| Compound | System | Theory | Remark | Result |
|---|---|---|---|---|
| hydroxylated α-cristobalite SiO2(101) (single silanols, 4.9 OH/nm²) | reaction O-SiH2(NEt2)* + H2O2 → O-SiH2(OOH)* + HNEt2 (co-reactant's ligand exchange; following O-H* + SiH2(NEt2)2 → O-SiH2(NEt2)* + HNEt2; the grafted Si is bonded to one O of the surface), simulation cell of area 1.63 nm² | r2SCAN+rVV10 | this method missed its lab check on barriers; other bonds change too | ΔE‡ relative to the adsorbed reactants 0.31 eV; transition-state energy relative to the separated reactants -0.33 eV; reverse activation energy relative to the adsorbed products 0.80 eV; overall barrier height including desorption, max(Ej − Ei) over all states i and later states j 0.82 eV |
| monoclinic HfO2 | W_Hf–Al_Hf complex, charge 0, spin 1/2, about C1 symmetry, nucleus: W with 7 O at 1.93 to 2.20 Å, part of the defect and with the most spin | PBEsol on HSE06 geometries | transition-metal guests' couplings missed their lab check; much of the isotropic part may be the PAW potential's error; the PAW potential made test molecules' isotropic parts too large; the orbital term is left out, and may be large; the isotropic part lacks core polarization | isotropic component of the ¹⁸³W hyperfine interaction -112 MHz |
| amorphous 1:3:2 indium-gallium-zinc oxide | O atom (of a hydroxyl; neighbours Ga at 1.88 Å (which has 5 O), Zn at 1.96 Å (4 O); H at 1.002 Å; 1.0 Å from the defect) at interstitial H (charge +1; as a hydroxyl; nearest metals Zn at 2.3 Å, Ga at 2.3 Å, Zn at 2.8 Å, Ga at 2.9 Å and Ga at 3.0 Å), 1 eV smearing, energy calibration from the experimental ZnO peak position | r2SCAN with a full core hole | not checked against measurements; a learned potential made the glass; includes a lasting rearrangement of the glass | O K-edge peak absorption cross section (single peak) 1.77 Mb |
| aqueous reaction of H3PO4 with Ti(OH)3-NHTi(OH)3 (a model cluster for the oxidised surface of titanium nitride) that breaks the Ti–N bond | 1 M etchant, 3 more waters treated explicitly, bond from the metal to the incoming group forms first | r2SCAN-D4/SMD//B3LYP-D4 | this method missed its lab check; no saddle was found, so a constrained structure stands in for it; includes the metal's uptake of water; the metal may hold too few waters; forms with a further bridge, which can be much lower, were left out | ΔG(TS2, Ti–N cleavage + H transfer) vs. separated reactants at 25 °C -34.0 kJ mol⁻¹ |
| 4H-SiC | Be_Si, 4H polytype, charge 0, C1 symmetry, local vibrational mode: the 2nd highest of 2, mostly of atoms other than the defect's Be, in a phonon gap | r2SCAN meta-GGA | the ground state's spin is unsure | fraction of the mode's kinetic energy on a C atom 1.87 Å from the defect's Be atom 0.31; fraction of the mode's kinetic energy on a C atom 1.96 Å from the defect's Be atom 0.17; proportion of the vibrational mode's kinetic energy localised on the beryllium of the defect 0.08; fraction of the mode's kinetic energy on a C atom 2.09 Å from the defect's Be atom 0.04 |
| CH3OH(ads) → CH3(ads) + OH(ads) on Mo(321) at an acac precoverage of 1.8 nm⁻² | 1.67 nm² cell, acac: acetylacetonate | harmonic transition-state theory on optB88-vdW//rev-vdW-DF2 | the same calculation in rev-vdW-DF2 missed its lab check on clean surfaces' barriers; the layer has a lower arrangement that the search missed; the program warned about an electronic state | log10(kf/s⁻¹) at 200 °C 5.9; log10(kf/s⁻¹) at 300 °C 7.3; log10(kf/s⁻¹) at 400 °C 8.2; log10 of the backward rate constant in site⁻¹ s⁻¹ at 300 °C and unit coverages -12.8 |
| atomic O adsorbed on Ru(10-15) precovered with 1.2 dmpd per nm² | 1.69 nm² cell, dmpd: 2,4-dimethylpentadienyl | rev-vdW-DF2 | - | net adsorbate charge (Bader partitioning of the electron density) -0.84 e; Δφ on adsorption 0.08 eV; highest harmonic wavenumber of the adsorbate 554 1/cm |